Relaxed structures from a DFT study of Cd on Ga's site at the Ga core of the 30° Shockley partial in GaAs (F-43m)

They can include metastable forms and reference structures, such as a clean host or a free molecule. Learned potentials proposed many of the starting structures, and made any amorphous part.

The defect in the dipole's cell (As288CdGa287, net moment 1 μB), relaxed in r2SCAN:
576
Lattice="21.4436 -19.6645 0.9696 20.3312 19.6645 -0.8532 0 0 16.0337" pbc="T T T"
As 12.496 9.41 -0.366
Ga 28.721 10.226 -0.283
As 17.198 6.131 -0.185
Ga 19.517 6.942 -0.15
Ga 26.454 6.94 -0.197
As 19.49 9.394 -0.165
As 26.426 9.39 -0.206
Ga 14.836 10.206 -0.229
Ga 21.805 10.208 -0.157
As 14.864 12.657 -0.204
As 21.913 2.85 -0.069
Ga 17.263 3.682 -0.118
Ga 24.215 3.671 -0.091
As 24.151 6.122 -0.149
As 21.807 12.662 -0.124
Ga 17.19 13.488 -0.132
Ga 24.115 13.478 -0.15
As 24.14 15.932 -0.077
Ga 22.026 0.399 0.05
As 17.284 15.945 -0.033
Ga 19.601 16.776 -0.011
As 12.97 -0.454 0.142
Ga 15.216 0.416 0.054
Ga 26.836 -2.865 0.249
Ga 12.987 -2.914 0.287
As 31.656 -3.584 0.379
Ga 10.729 -6.301 0.471
Ga 31.628 -6.065 0.482
As 10.758 -3.893 0.476
As 8.392 -7.005 0.597
Ga 6.101 -2.9 0.72
Ga 34.037 -2.821 0.866
As 6.14 -0.426 0.859
Ga 3.901 0.444 0.965
As 41.212 -0.421 1.094
Ga 38.916 0.415 1.146
As 4.22 2.886 1.203
As 34.167 -0.362 1.267
Ga 6.581 3.689 1.266
As 6.637 6.146 1.367
Ga 34.486 3.774 1.521
As 34.523 6.21 1.544
Ga 8.983 6.933 1.555
Ga 11.332 10.257 1.612
As 11.428 2.811 1.682
As 32.193 2.998 1.685
As 13.69 6.131 1.719
Ga 29.903 7.007 1.685
As 29.889 9.443 1.7
As 9.583 -0.619 1.764
Ga 13.744 3.677 1.797
As 27.62 6.137 1.798
Ga 16.022 6.939 1.806
As 16.008 9.39 1.785
As 22.963 9.388 1.843
Ga 18.329 10.211 1.838
Ga 25.271 10.203 1.807
As 25.265 12.653 1.835
As 18.436 2.854 1.91
As 25.379 2.855 1.918
Ga 20.747 3.67 1.923
Ga 27.673 3.681 1.865
As 20.682 6.122 1.862
Ga 22.993 6.936 1.856
As 18.346 12.667 1.872
Ga 20.663 13.486 1.893
As 30.048 -0.411 1.974
Ga 25.515 0.403 2.022
As 20.726 15.942 1.981
Ga 23.036 16.775 1.96
As 16.28 -0.414 2.114
As 23.216 -0.421 2.055
Ga 11.766 0.399 2.075
Ga 18.579 0.408 2.071
As 18.73 -16.785 2.208
Ga 21.042 -15.956 2.175
As 21.034 -3.685 2.193
Ga 16.406 -2.865 2.216
Ga 23.345 -2.872 2.198
As 21.106 -13.5 2.251
Ga 16.5 -12.66 2.315
Ga 23.426 -12.683 2.26
As 16.501 -10.212 2.337
As 23.449 -10.227 2.288
Ga 18.81 -9.401 2.292
Ga 25.774 -9.414 2.331
As 25.766 -6.957 2.304
As 18.786 -6.95 2.274
Ga 21.098 -6.137 2.258
As 14.114 -3.701 2.307
As 28.05 -3.68 2.281
Ga 30.379 -2.833 2.306
Ga 14.154 -6.153 2.353
Ga 28.093 -6.137 2.373
Ga 9.557 -3.007 2.407
Ga 32.182 0.65 2.373
As 30.451 -10.256 2.48
Ga 11.874 -9.434 2.47
As 11.86 -6.993 2.497
As 32.796 -6.932 2.527
Ga 7.234 -6.2 2.616
Ga 35.142 -6.152 2.749
As 7.254 -3.756 2.669
Ga 7.493 0.417 2.746
As 35.198 -3.693 2.856
Ga 37.554 -2.893 2.936
As 2.829 -0.423 2.973
Ga 0.542 0.422 3.03
As 37.789 -0.435 3.143
Ga 35.507 0.369 3.234
As 7.796 2.83 3.258
As 35.617 2.861 3.462
Ga 10.17 3.589 3.607
As 10.164 6.074 3.592
Ga 33.376 7.003 3.568
As 12.496 9.406 3.645
Ga 31.082 3.849 3.699
As 31.05 6.264 3.687
Ga 12.494 6.932 3.697
Ga 28.735 10.227 3.725
As 14.928 2.854 3.845
As 17.195 6.115 3.824
Ga 26.463 6.949 3.807
As 19.494 9.39 3.843
As 26.432 9.4 3.802
Ga 14.831 10.214 3.772
As 14.852 12.675 3.796
As 21.919 2.854 3.939
As 28.843 2.86 3.851
Ga 17.256 3.665 3.894
Ga 24.22 3.672 3.917
As 24.159 6.125 3.859
Ga 19.514 6.936 3.859
Ga 21.81 10.208 3.851
As 21.822 12.665 3.883
Ga 17.183 13.486 3.878
Ga 24.134 13.487 3.857
As 24.193 15.946 3.929
Ga 28.916 0.379 3.998
As 17.243 15.943 3.971
Ga 19.569 16.773 3.993
As 19.77 -0.416 4.068
As 26.631 -0.425 4.066
Ga 15.057 0.411 4.087
Ga 22.066 0.404 4.052
As 22.184 -16.782 4.172
Ga 17.579 -15.959 4.231
Ga 24.513 -15.951 4.183
As 17.571 -3.687 4.218
As 24.528 -3.692 4.219
Ga 19.871 -2.868 4.186
As 12.733 -0.433 4.198
As 17.639 -13.5 4.3
As 24.584 -13.496 4.268
Ga 19.95 -12.681 4.263
Ga 26.916 -12.683 4.331
As 19.964 -10.224 4.292
As 26.95 -10.222 4.349
Ga 22.281 -9.41 4.289
As 15.325 -6.959 4.342
As 22.263 -6.955 4.27
Ga 17.628 -6.138 4.28
Ga 24.584 -6.146 4.293
Ga 12.939 -2.881 4.3
Ga 26.849 -2.871 4.252
As 13.047 -10.23 4.442
Ga 15.348 -9.406 4.353
As 29.299 -6.933 4.404
As 31.659 -3.584 4.392
Ga 29.286 -9.406 4.457
Ga 10.669 -6.136 4.488
Ga 31.633 -6.069 4.494
As 10.636 -3.658 4.501
As 8.383 -6.99 4.607
Ga 6.176 -2.9 4.722
Ga 34.045 -2.854 4.845
As 6.414 -0.436 4.816
Ga 4.086 0.418 4.937
Ga 32.257 0.647 4.865
As 41.154 -0.425 5.127
Ga 38.867 0.414 5.197
As 4.249 2.874 5.201
As 34.38 -0.434 5.266
Ga 6.596 3.679 5.259
As 6.647 6.139 5.364
Ga 34.514 3.759 5.484
As 34.535 6.2 5.545
As 32.233 2.973 5.644
Ga 8.987 6.931 5.556
Ga 11.33 10.255 5.622
As 11.385 2.786 5.713
As 13.678 6.112 5.732
Ga 29.903 7.004 5.717
As 29.89 9.441 5.72
Ga 13.723 3.651 5.814
Ga 27.673 3.683 5.835
As 27.618 6.139 5.806
Ga 16.014 6.925 5.808
As 16.006 9.378 5.779
Ga 18.328 10.204 5.842
Ga 25.268 10.199 5.817
As 18.439 2.856 5.918
As 25.379 2.854 5.928
Ga 20.749 3.671 5.93
As 20.682 6.122 5.871
Ga 22.993 6.936 5.861
As 22.961 9.387 5.853
As 25.258 12.648 5.851
As 18.349 12.66 5.873
Ga 20.667 13.484 5.893
Ga 23.043 16.78 5.947
As 30.251 -0.356 5.966
Ga 18.595 0.408 6.044
As 20.733 15.94 5.967
As 16.303 -0.419 6.061
As 23.204 -0.422 6.084
Ga 25.499 0.402 6.062
As 18.717 -16.786 6.219
Ga 21.033 -15.954 6.186
As 21.032 -3.686 6.202
Ga 16.408 -2.87 6.21
Ga 23.341 -2.874 6.199
As 21.101 -13.498 6.26
Ga 16.505 -12.661 6.319
Ga 23.421 -12.676 6.27
As 16.502 -10.213 6.348
As 23.449 -10.22 6.296
Ga 18.811 -9.402 6.302
Ga 25.776 -9.407 6.341
As 18.784 -6.95 6.287
As 25.774 -6.949 6.312
Ga 14.159 -6.157 6.347
Ga 21.096 -6.139 6.267
As 14.116 -3.706 6.285
As 28.073 -3.662 6.286
Ga 30.405 -2.796 6.32
Ga 11.625 0.387 6.272
Ga 11.873 -9.435 6.444
As 11.862 -6.996 6.438
Ga 28.104 -6.125 6.381
As 30.451 -10.258 6.487
As 32.791 -6.934 6.541
Ga 7.227 -6.21 6.636
Ga 9.524 -3.005 6.627
As 7.228 -3.771 6.717
Ga 35.137 -6.158 6.766
As 35.181 -3.698 6.846
As 2.87 -0.416 6.913
Ga 7.348 0.436 6.947
Ga 37.533 -2.886 6.955
Ga 0.578 0.421 6.992
As 37.713 -0.422 7.199
As 9.515 -0.612 7.256
Ga 35.423 0.447 7.314
As 7.757 2.854 7.287
As 35.605 2.905 7.477
Ga 10.147 3.605 7.629
As 10.154 6.082 7.603
Ga 33.373 7.006 7.564
Ga 31.089 3.725 7.678
As 31.075 6.18 7.687
Ga 12.488 6.933 7.705
As 12.495 9.402 7.652
Ga 28.72 10.227 7.732
As 17.196 6.132 7.834
Ga 26.454 6.939 7.815
As 26.425 9.39 7.81
Ga 14.838 10.193 7.768
As 14.869 12.64 7.785
Ga 29.031 0.444 7.944
As 14.948 2.854 7.852
As 21.913 2.851 7.948
As 28.819 2.885 7.853
Ga 17.261 3.683 7.9
Ga 24.216 3.671 7.923
As 24.15 6.122 7.869
Ga 19.516 6.942 7.867
As 19.489 9.394 7.854
Ga 21.804 10.208 7.86
As 21.806 12.662 7.895
Ga 17.191 13.483 7.876
Ga 24.114 13.479 7.867
As 24.14 15.933 7.942
As 17.278 15.939 7.956
Ga 19.598 16.772 7.986
As 19.726 -0.416 8.084
As 26.723 -0.413 8.054
Ga 15.214 0.417 8.07
Ga 22.028 0.399 8.066
As 22.193 -16.783 8.17
Ga 17.586 -15.956 8.247
Ga 24.521 -15.955 8.181
As 17.558 -3.683 8.228
As 24.522 -3.687 8.217
Ga 19.863 -2.866 8.194
Ga 26.836 -2.868 8.239
As 12.969 -0.454 8.159
As 17.639 -13.498 8.31
As 24.586 -13.5 8.267
Ga 19.95 -12.68 8.275
Ga 26.921 -12.696 8.332
As 19.966 -10.224 8.3
Ga 22.282 -9.409 8.298
As 22.266 -6.954 8.277
Ga 17.617 -6.136 8.289
Ga 24.586 -6.143 8.297
Ga 12.987 -2.914 8.305
As 13.026 -10.211 8.447
As 26.95 -10.232 8.355
Ga 15.337 -9.405 8.36
As 15.31 -6.954 8.352
As 29.293 -6.94 8.414
As 31.636 -3.589 8.411
Ga 29.283 -9.413 8.466
Ga 10.728 -6.3 8.489
Ga 31.625 -6.075 8.511
As 10.758 -3.892 8.495
As 8.391 -7.004 8.614
Ga 6.101 -2.899 8.738
Ga 34.022 -2.869 8.856
As 6.139 -0.425 8.877
Ga 3.9 0.442 8.983
As 41.221 -0.426 9.115
Ga 38.929 0.407 9.185
As 4.218 2.884 9.22
As 34.227 -0.407 9.297
Ga 6.579 3.687 9.283
As 6.635 6.143 9.384
Ga 34.515 3.774 9.515
As 34.528 6.209 9.55
Ga 8.981 6.929 9.571
Ga 11.328 10.256 9.628
As 11.427 2.811 9.699
As 32.211 3.012 9.719
As 13.689 6.133 9.737
Ga 29.904 7.003 9.69
As 29.89 9.441 9.713
As 9.582 -0.618 9.781
Ga 13.743 3.678 9.814
As 27.62 6.14 9.812
Ga 16.018 6.948 9.823
As 16 9.401 9.801
Ga 25.269 10.203 9.823
As 18.434 2.856 9.928
As 25.378 2.854 9.931
Ga 20.745 3.672 9.939
Ga 27.669 3.686 9.868
As 20.679 6.124 9.88
Ga 22.99 6.938 9.872
As 22.961 9.39 9.861
Ga 18.324 10.216 9.854
As 18.338 12.671 9.89
As 25.263 12.654 9.853
Ga 20.657 13.488 9.909
As 30.07 -0.427 10.041
Ga 25.523 0.402 10.034
As 20.712 15.943 9.993
Ga 23.025 16.774 9.976
As 16.278 -0.413 10.131
As 23.222 -0.421 10.069
Ga 11.765 0.399 10.092
Ga 18.577 0.409 10.087
As 18.734 -16.789 10.225
Ga 21.044 -15.958 10.191
As 21.038 -3.685 10.206
Ga 16.408 -2.865 10.233
Ga 23.35 -2.872 10.207
Ga 32.227 0.64 10.234
As 21.105 -13.502 10.268
Ga 16.505 -12.66 10.328
Ga 23.424 -12.686 10.277
As 23.444 -10.23 10.304
Ga 18.811 -9.401 10.307
Ga 25.768 -9.42 10.346
As 25.755 -6.964 10.319
As 18.787 -6.949 10.29
Ga 21.099 -6.137 10.273
As 14.116 -3.701 10.324
As 28.002 -3.689 10.276
Ga 30.322 -2.881 10.336
As 16.502 -10.212 10.351
Ga 14.155 -6.153 10.369
Ga 28.081 -6.149 10.388
Ga 9.556 -3.006 10.425
As 30.447 -10.262 10.499
Ga 11.874 -9.434 10.484
As 11.86 -6.993 10.513
As 32.796 -6.938 10.547
Ga 7.232 -6.199 10.633
Ga 35.158 -6.168 10.733
As 7.252 -3.755 10.687
As 35.234 -3.751 10.769
Ga 7.492 0.417 10.763
Ga 37.539 -2.916 10.924
As 2.831 -0.425 10.993
Ga 0.544 0.417 11.053
As 37.779 -0.449 11.166
Ga 35.523 0.424 11.271
As 7.796 2.829 11.276
As 35.638 2.9 11.468
Ga 10.17 3.59 11.624
As 10.164 6.074 11.61
Ga 33.381 7 11.579
Ga 31.052 3.863 11.709
As 31.049 6.274 11.697
Ga 12.493 6.937 11.715
As 12.495 9.41 11.663
Ga 28.734 10.227 11.738
As 17.191 6.124 11.842
Ga 26.461 6.951 11.822
As 26.431 9.401 11.817
Ga 14.827 10.232 11.792
As 14.841 12.691 11.818
As 14.927 2.856 11.862
As 28.823 2.875 11.868
Ga 17.254 3.672 11.912
Ga 24.217 3.672 11.93
As 24.158 6.125 11.874
Ga 19.512 6.941 11.876
As 19.489 9.395 11.86
Ga 21.805 10.212 11.868
As 21.816 12.668 11.901
Ga 17.172 13.495 11.896
Ga 24.129 13.487 11.874
As 24.184 15.946 11.946
Ga 28.904 0.406 12.028
As 21.917 2.853 11.953
As 17.223 15.951 11.989
Ga 19.551 16.77 12.009
As 19.767 -0.417 12.082
As 26.63 -0.426 12.082
Ga 15.057 0.413 12.104
Ga 22.062 0.403 12.062
As 22.181 -16.786 12.19
Ga 24.509 -15.957 12.201
Ga 17.602 -15.942 12.247
As 17.575 -3.688 12.234
As 24.52 -3.693 12.236
Ga 19.876 -2.868 12.202
As 12.733 -0.433 12.215
As 17.646 -13.488 12.317
As 24.577 -13.504 12.285
Ga 19.956 -12.674 12.281
Ga 26.908 -12.696 12.348
As 19.965 -10.22 12.309
Ga 22.282 -9.408 12.306
As 22.262 -6.955 12.287
Ga 17.63 -6.139 12.296
Ga 24.582 -6.147 12.31
Ga 12.94 -2.881 12.317
Ga 26.839 -2.876 12.269
As 26.934 -10.24 12.366
Ga 15.349 -9.406 12.368
As 15.326 -6.959 12.357
As 29.265 -6.971 12.42
As 31.501 -3.653 12.368
As 13.048 -10.232 12.455
Ga 29.265 -9.431 12.474
Ga 10.669 -6.137 12.505
Ga 31.581 -6.097 12.499
As 10.637 -3.658 12.517
As 8.383 -6.99 12.622
Ga 6.17 -2.901 12.739
As 6.415 -0.437 12.834
Cd 33.954 -2.888 12.852
Ga 4.088 0.417 12.955
As 41.148 -0.427 13.146
Ga 32.224 0.697 13.095
Ga 38.858 0.409 13.22
As 4.248 2.873 13.219
As 34.366 -0.334 13.277
Ga 6.596 3.678 13.277
As 6.647 6.139 13.381
Ga 34.525 3.768 13.502
As 34.533 6.207 13.563
Ga 8.988 6.933 13.574
Ga 11.33 10.271 13.636
As 11.386 2.788 13.73
As 32.209 3.044 13.668
As 13.678 6.116 13.749
Ga 29.899 7.011 13.732
As 29.889 9.446 13.733
Ga 13.724 3.654 13.832
As 27.614 6.145 13.822
Ga 16.011 6.938 13.829
As 15.998 9.394 13.804
Ga 25.268 10.199 13.833
As 18.44 2.856 13.933
As 25.37 2.854 13.942
Ga 20.75 3.672 13.946
Ga 27.658 3.693 13.863
As 20.682 6.123 13.886
Ga 22.993 6.936 13.878
As 22.96 9.387 13.868
Ga 18.323 10.211 13.861
As 25.257 12.648 13.867
As 18.342 12.667 13.892
Ga 20.661 13.487 13.913
As 30.203 -0.378 13.992
As 20.718 15.944 13.988
Ga 23.032 16.78 13.966
As 16.303 -0.419 14.077
As 23.192 -0.424 14.095
Ga 18.595 0.408 14.059
Ga 25.482 0.401 14.073
As 18.716 -16.786 14.24
Ga 21.031 -15.956 14.205
As 21.034 -3.687 14.222
Ga 16.41 -2.87 14.227
Ga 23.344 -2.875 14.222
As 21.1 -13.499 14.279
Ga 16.506 -12.656 14.337
Ga 23.419 -12.678 14.288
As 23.445 -10.223 14.315
Ga 18.812 -9.4 14.319
As 25.765 -6.953 14.331
As 18.785 -6.949 14.305
Ga 21.097 -6.139 14.286
As 14.118 -3.706 14.302
As 28.033 -3.667 14.32
Ga 30.366 -2.838 14.324
Ga 11.626 0.388 14.289
As 16.502 -10.209 14.365
Ga 25.771 -9.411 14.359
Ga 14.16 -6.157 14.363
Ga 28.094 -6.132 14.398
As 30.452 -10.258 14.503
Ga 11.875 -9.438 14.46
As 11.864 -6.998 14.454
As 32.793 -6.919 14.547
Ga 9.523 -3.005 14.642
Ga 7.227 -6.212 14.652
As 7.226 -3.772 14.732
Ga 35.145 -6.128 14.808
As 2.869 -0.417 14.931
As 35.235 -3.696 14.967
Ga 37.536 -2.891 15.005
Ga 0.578 0.42 15.007
Ga 7.35 0.437 14.964
As 37.672 -0.413 15.208
As 9.516 -0.612 15.272
Ga 35.385 0.518 15.339
As 7.758 2.855 15.304
As 35.605 2.953 15.516
Ga 10.148 3.607 15.647
As 10.155 6.084 15.621
Ga 33.372 7.005 15.589
Ga 31.063 3.755 15.726
As 31.065 6.201 15.706
Ga 12.489 6.939 15.722
As 14.949 2.854 15.868
As 28.804 2.886 15.869
Ga 28.984 0.441 15.967
As 19.725 -0.417 16.1
As 26.689 -0.414 16.063
As 22.193 -16.784 16.189
Ga 24.521 -15.954 16.198
As 17.558 -3.683 16.245
As 24.521 -3.687 16.249
Ga 19.863 -2.867 16.212
Ga 17.591 -15.939 16.265
As 17.642 -13.486 16.328
As 24.587 -13.499 16.284
Ga 19.953 -12.674 16.292
Ga 26.922 -12.694 16.349
As 19.968 -10.22 16.319
Ga 22.283 -9.407 16.316
As 22.266 -6.953 16.296
Ga 17.617 -6.136 16.307
Ga 24.586 -6.142 16.319
As 26.951 -10.23 16.372
Ga 15.337 -9.404 16.379
As 15.31 -6.954 16.37
As 29.295 -6.936 16.43
As 13.026 -10.211 16.466
Ga 29.284 -9.409 16.479
